Simulation summary

Calculations on SnSi7C8 (space group Cm) with GFN1-xTB (tight binding) yield a harmonic mean of the directional hole effective masses of 1.264 m_e.
Calculations on ordered AlP$_{0.5}$As$_{0.5}$ (space group No. 156) with mBJ yield a harmonic mean of the directional hole effective masses of 0.398 m_e.
With LDA, we obtain for Rb$_2$AgSb (space group No. 63) (remark: doubtful) a harmonic mean of the directional hole effective masses of 2.107 m_e.
Calculations on KCu$_2$NbSe$_4$ (space group No. 40) (at a pressure of 1 GPa) with SCAN (remark: doubtful) yield a harmonic mean of the directional hole effective masses of 1.029 m_e.
With PBEsol, we obtain for cubic perovskite caesium lead fluoride a harmonic mean of the directional hole effective masses of 0.317 m_e.
Calculations on PbSi$_3$C$_4$ (space group No. 215) with PBE+D3 yield a harmonic mean of the directional hole effective masses of 0.629 m_e.
Calculations on h-BN (space group P63/mmc) (+3.38% shear strain between [11-20] and [1-100]) with PBE (remark: doubtful) yield a harmonic mean of the directional hole effective masses of 0.953 m_e.
With r²SCAN, we obtain for demicheleite-(Cl) (BiSCl) (space group Pnma) (-1% biaxial strain in the (001) plane) a harmonic mean of the directional hole effective masses of 0.821 m_e.
Calculations on GaAlP2 (space group P3m1) with LDA yield a harmonic mean of the directional hole effective masses of 0.303 m_e.
With PBE, we obtain for a two-dimensional crystal of ordered Ta$_{0.5}$Nb$_{0.5}$SeSI$_2$ (uniaxial strain of +3% in the sheet plane, transverse to the shortest primitive vector, no Poisson relaxation) (remark: doubtful) a harmonic mean of the directional hole effective masses of 1.523 m_e.
Calculations on W3MoO12 (space group I4mm) with LDA (remark: doubtful) yield a harmonic mean of the directional hole effective masses of 1.646 m_e.
Calculations on Cd3ZnTe4 (space group Cm) (+3% biaxial strain in the (001) plane) with r²SCAN yield a harmonic mean of the directional hole effective masses of 0.274 m_e and a mean biaxial stress (tension positive) of 1.650 GPa.
With PBEsol, we obtain for ordered Mg$_{0.5}$Cd$_{0.25}$Zn$_{0.25}$S (space group No. 6) (+0.75% equibiaxial strain in (010)) a harmonic mean of the directional hole effective masses of 0.446 m_e, an E(ε) − E(0) of 0.679 meV per atom and a mean biaxial stress (tension positive) of 0.769 GPa.
Calculations on ordered Hf$_{0.25}$Ti$_{0.75}$O$_2$ (space group No. 10) ((100)-plane biaxial strain: -1.5%, cell clamped out of plane) with GFN1-xTB (tight binding) yield a harmonic mean of the directional hole effective masses of 0.890 m_e, an E(ε) − E(0) of 4.639 meV per atom and a mean biaxial stress (tension positive) of -5.198 GPa.
Calculations on In$_2$GaP$_3$ (space group No. 156) (uniaxial strain ∥ [0001]: +1.5%, transverse dimensions constant) with GLLB-SC yield a harmonic mean of the directional hole effective masses of 0.196 m_e.
Calculations on Mn2SSe (space group C2/m) (+0.8% uniaxial strain along [001]) with PBEsol (remark: doubtful: the gap is so narrow that the bands may be inverted) yield a harmonic mean of the directional hole effective masses of 0.194 m_e.
Calculations on Al$_2$GaN$_3$ (space group No. 156) with PBEsol yield a harmonic mean of the directional hole effective masses of 0.712 m_e.
Calculations on Li$_4$BaN$_2$ (space group No. 141) (+0.5% equibiaxial strain in (110)) with PBE+D3(BJ) (remark: doubtful) yield a harmonic mean of the directional hole effective masses of 2.037 m_e.
With PBE, we obtain for ordered Sn$_{0.25}$Ge$_{0.5}$Si$_{0.25}$O$_2$ (space group No. 3) (remark: doubtful) a harmonic mean of the directional hole effective masses of 2.084 m_e.
Calculations on MnZnTe2 (space group P-4m2) (+1.5% biaxial strain in the (001) plane) with PBEsol yield a harmonic mean of the directional hole effective masses of 0.818 m_e, a maximum local spin moment of 4.021 μ_B, an E(ε) − E(0) of 1.728 meV per atom and a mean biaxial stress (tension positive) of 0.653 GPa.
Calculations on Mg$_5$ZnS$_6$ (space group No. 12) (under uniaxial strain of -2% in the [100] direction) with PBEsol (remark: doubtful) yield a harmonic mean of the directional hole effective masses of 0.511 m_e.
Calculations on Y2ScInN4 (space group C2/m) with LDA yield a harmonic mean of the directional hole effective masses of 0.655 m_e.
With PBE, we obtain for titanium orthosilicate (space group No. 113) a harmonic mean of the directional hole effective masses of 2.012 m_e.
As measured, TlCl (Pm-3m) has a hole mass of 0.58 m_e (along [100], polaron mass, X point, parallel to 100, cyclotron resonance). With PBE, we obtain for TlCl (space group Pm-3m) a harmonic mean of the directional hole effective masses of 0.467 m_e.
Calculations on La$_2$S$_2$Te (space group No. 139) (at a pressure of 2 GPa) with PBE yield a harmonic mean of the directional hole effective masses of 0.343 m_e.
With rev-vdW-DF2, we obtain for Li5PS4Cl2 (space group Amm2) (+1.5% uniaxial strain along [010], other dimensions held) (remark: doubtful) a harmonic mean of the directional hole effective masses of 1.512 m_e.
With r2SCAN+D3(BJ), we obtain for orthorhombic silicon(IV) selenide (space group No. 72) (+1% equibiaxial strain in (100)) a harmonic mean of the directional hole effective masses of 1.303 m_e, an E(ε) − E(0) of 0.969 meV per atom and a mean biaxial stress (tension positive) of 0.581 GPa.
With GFN1-xTB (tight binding), we obtain for ordered Mo$_{0.25}$W$_{0.75}$S$_{1.5}$Se$_{0.5}$ (space group No. 8) (under uniaxial strain of +1.6% in the [001] direction) a harmonic mean of the directional hole effective masses of 1.199 m_e.
Calculations on LiCuIn$_2$Se$_4$ (space group No. 82) (-1.5% equibiaxial strain in (001)) with PBEsol yield a harmonic mean of the directional hole effective masses of 0.194 m_e, an E(ε) − E(0) of 1.980 meV per atom and a mean biaxial stress (tension positive) of -0.774 GPa.
Calculations on ordered In$_{0.5}$Ga$_{0.5}$AlO$_3$ (space group No. 8) (+3% equibiaxial strain in (100)) with PBEsol (remark: doubtful) yield a harmonic mean of the directional hole effective masses of 3.123 m_e.
With PBE, we obtain for ordered Ta$_{0.5}$Nb$_{0.5}$VO$_5$ (space group No. 6) (+0.5% equibiaxial strain in (100)) (remark: doubtful) a harmonic mean of the directional hole effective masses of 3.880 m_e.
With PBE, we obtain for ordered Sc$_{0.5}$Al$_{0.5}$N (space group No. 8) (under uniaxial strain of +3% in the [001] direction) (remark: doubtful) a harmonic mean of the directional hole effective masses of 2.425 m_e.